zinc blende aluminum monophosphide (F-43m), chromium dopant on an aluminum site, q = +1, 2 unpaired spins, without phonon-carrier scattering by PBEsol (partly with r2SCAN force constants) + T-matrix and Boltzmann transport (remark: the same calculation in r2SCAN missed its lab check on dopants that give free carriers; the defect's scattering is probably a little low; leaves out scattering by the defect's spin or reorientation) -> threshold defect concentration (lowering the lattice thermal conductivity at 300 K by 10%) 1.9e+19 cm⁻³, threshold defect concentration (lowering the lattice thermal conductivity at 300 K by 50%) 2.8e+20 cm⁻³
ZB indium monoarsenide, interstitial zinc, defect charge +2, carrier-phonon scattering not included by r2SCAN + T-matrix and Boltzmann transport (remark: this method missed its lab check on dopants that give free carriers; the defect's scattering is probably a little low; the host's gap nearly or wholly closes in this functional) -> threshold defect concentration (lowering the lattice thermal conductivity at 300 K by 10%) 1.1e+19 cm⁻³, threshold defect concentration (lowering the lattice thermal conductivity at 300 K by 50%) 2e+20 cm⁻³
3C-carborundum (F-43m), interstitial nitrogen, q = +1, 2 unpaired spins, without phonon-carrier scattering by r2SCAN + T-matrix and Boltzmann transport (remark: this method missed its lab check on dopants that give free carriers; the defect's scattering is probably a little low; leaves out scattering by the defect's spin or reorientation; may not be converged in the phonon mesh) -> threshold defect concentration (lowering the lattice thermal conductivity at 300 K by 10%) 7e+18 cm⁻³, threshold defect concentration (lowering the lattice thermal conductivity at 300 K by 50%) 1.4e+20 cm⁻³
bixbyite In2O3 (Ia-3), As on O's site, charge +3, As relaxed off the site, like an interstitial beside a vacancy, no free-carrier scattering by HSE06 (partly with r2SCAN force constants) + T-matrix and Boltzmann transport (remark: the same calculation in r2SCAN missed its lab check on dopants that give free carriers; the defect's scattering is probably a little low) -> threshold defect concentration (lowering the lattice thermal conductivity at 300 K by 10%) 7.8e+18 cm⁻³, threshold defect concentration (lowering the lattice thermal conductivity at 300 K by 50%) 1.5e+20 cm⁻³
diamond cubic elemental silicon (Fd-3m), substitutional bromine, net charge: +2, unpaired electrons: 1, free-carrier scattering omitted by r2SCAN + T-matrix and Boltzmann transport (remark: this method missed its lab check on dopants that give free carriers; leaves out scattering by the defect's spin or reorientation; rough, as an atom is too loosely held to be harmonic) -> threshold defect concentration (lowering the lattice thermal conductivity at 300 K by 10%) 1.7e+18 cm⁻³, threshold defect concentration (lowering the lattice thermal conductivity at 300 K by 50%) 3.7e+19 cm⁻³
zinc blende Ge0.5Si0.5, oxygen dopant on a germanium site, ordered supercell, q = -1, 1 unpaired electron, off-site O (interstitial–vacancy-like), no phonon–carrier scattering by PBEsol (partly with r2SCAN force constants) + T-matrix and Boltzmann transport (remark: the same calculation in r2SCAN missed its lab check on dopants that give free carriers; leaves out scattering by the defect's spin or reorientation; from a small supercell, whose images affect the defect strongly; the real, disordered material conducts heat much less well; rough, as an atom is too loosely held to be harmonic; the force constants are rough) -> threshold defect concentration (lowering the lattice thermal conductivity at 300 K by 10%) 8.9e+17 cm⁻³, threshold defect concentration (lowering the lattice thermal conductivity at 300 K by 50%) 1.8e+19 cm⁻³
zinc blende ZnSe (F-43m), antimony dopant on a selenium site, defect charge -1, carrier-phonon scattering not included by PBEsol (partly with r2SCAN force constants) + T-matrix and Boltzmann transport (remark: the same calculation in r2SCAN missed its lab check on dopants that give free carriers; the defect's scattering is probably a little low; the change in the bonds probably reaches beyond the atoms calculated) -> threshold defect concentration (lowering the lattice thermal conductivity at 300 K by 10%) 6.6e+19 cm⁻³
IGZO (R3m), vanadium dopant on an indium site, ordered supercell, q = +1, 1 unpaired e⁻, free carriers excluded as phonon scatterers, averaged over all directions by PBEsol (partly with r2SCAN force constants) + T-matrix and Boltzmann transport (remark: the same calculation in r2SCAN missed its lab check on dopants that give free carriers; the defect's scattering is probably a little low; leaves out scattering by the defect's spin or reorientation; the change in the bonds probably reaches beyond the atoms calculated; the real, disordered material conducts heat much less well; sensitive to a small gap between the defect's levels) -> threshold defect concentration (lowering the lattice thermal conductivity at 300 K by 10%) 4.8e+19 cm⁻³